{"compound": "Hf4Si3GeS4", "space_group": "I-42m, no. 121", "method": "r²SCAN+rVV10", "ΔEf [eV atom⁻¹]": -1.33}
{"compound": "Mo3RuCN3", "space_group": "Pm, no. 6", "method": "r2SCAN", "density of states N(E) averaged over approximately EF ± 0.2 eV [states/eV per atom]": 0.354}
{"compound": "Cd4Zn2Se5Te", "space_group": "P3m1, no. 156", "system": "under 1.5 GPa", "method": "HSE06", "calculated minimum direct energy gap [eV]": 0.783}
{"compound": "Ga6P2AsSb3", "space_group": "P3m1", "method": "PET-MAD-S 1.6 (machine-learned potential)", "elastic modulus C44 [GPa]": 33.66, "Poisson's ratio (Hill)": 0.244, "Vickers hardness (empirical model) [GPa]": 5.549, "longitudinal wave speed cL in a polycrystal [km s⁻¹]": 4.602, "transverse sound velocity vt of the polycrystalline aggregate [km s⁻¹]": 2.678, "elastic-constant Debye temperature TD [K]": 303.1}
{"compound": "CoPd2Si6", "space_group": "P-3m1, no. 164", "method": "PET-OMat-S (machine-learned potential)", "remark": "doubtful: it relaxed to a cell whose proportions differ from the given one's by over 8%", "elastic modulus C44 [GPa]": 38.86, "Poisson's ratio (Hill)": 0.369, "longitudinal wave speed cL in a polycrystal [km s⁻¹]": 5.864, "transverse sound velocity vt of the polycrystalline aggregate [km s⁻¹]": 2.672, "elastic-constant Debye temperature TD [K]": 363.4}
{"compound": "Ta3NbSe8", "space_group": "R-3m", "method": "rev-vdW-DF2", "calculated band gap [eV]": 0.00}
{"compound": "SrCaAlNbO6", "space_group": "F-43m", "method": "r2SCAN", "highest zone-center phonon frequency of the computed cell [cm-1]": 876.9}
{"compound": "SnCSi", "space_group": "Imm2, no. 44", "system": "+2.4% biaxial strain parallel to (001)", "method": "CHGNet 0.3.0 (machine-learned potential)", "cell volume per atom [A^3/atom]": 17.6}
{"compound": "MoRh6Si", "space_group": "P4/mmm", "method": "r2SCAN", "ΔEf [eV atom⁻¹]": -0.34}
{"compound": "Pd4PtAg4", "space_group": "I4/mmm, no. 139", "method": "r2SCAN", "remark": "without LO-TO splitting", "highest-frequency Γ mode without LO–TO splitting [cm-1]": 176}
{"compound": "NiIn", "space_group": "P6/mmm, no. 191", "system": "using the CuIn cell parameters", "method": "HSEsol", "wavenumber of the lowest-lying optical phonon at the Brillouin zone centre (negative if imaginary) [cm-1]": 77.41}
{"compound": "ZrSi5C6", "space_group": "R3", "method": "PBEsol", "static dielectric constant": 15.7}